VTa (Cmmm) | OFR2 | DOS near E<sub>F</sub> (about ±0.2 eV): 1.682 states/eV per atom | mean Fermi speed: 3.936 10⁵ m/s | Drude ħω_p (rms average over x, y and z): 7.640 eV | directionally averaged resistivity–mean free path product: 4.051 10⁻¹⁶ Ω m²
Ca2Zn3La (P4/mmm) | r²SCAN | c-axis resistivity–mean free path product: 21.38 10⁻¹⁶ Ω m²
Ge<sub>3</sub>P<sub>4</sub> (P-43m) | r2SCAN+D3(BJ) | calculated band gap: 0.4 eV
NaYLuF<sub>7</sub> (Amm2) | HSE12 | calculated band gap: 8.7 eV
AgIn<sub>3</sub>Sb<sub>2</sub>Te<sub>2</sub> (P-4m2) | optB88-vdW | bulk modulus B: 36 GPa
Mg<sub>3</sub>Pd<sub>2</sub>PtGa<sub>3</sub> (P-62m) | GGA-PBEsol (remark: without LO-TO splitting) | highest optical phonon frequency at Γ: 268 cm⁻¹
Ba<sub>2</sub>MgTe<sub>2</sub>I<sub>2</sub> (I4/mmm) | GGA-PBEsol | E<sub>form</sub>: -1.5 eV atom⁻¹
Ta<sub>2</sub>RuAl<sub>3</sub> (R-3m) | LAK | atomic volume: 16 A^3/atom
fergusonite LuNbO<sub>4</sub> (C2/c), +2.4% uniaxial deformation along [100], cell otherwise fixed | DD-r2SCANH | calculated band gap: 6.1 eV
Pt<sub>3</sub>S<sub>4</sub>O<sub>2</sub> (R3) | TASK | orientationally averaged effective hole mass (harmonic average): 0.962 m_e
ZnNiSb (F-43m) | GGA-PBEsol | DOS near E<sub>F</sub> (about ±0.2 eV): 0.372 states/eV per atom | mean Fermi speed: 8.575 10⁵ m/s | Drude ħω_p (rms average over x, y and z): 6.718 eV | directionally averaged resistivity–mean free path product: 9.778 10⁻¹⁶ Ω m²
double perovskite Ba2ScTaO6 (Fm-3m) | r2SCAN+D3(BJ)-ATM | static dielectric constant ε<sub>0</sub>: 36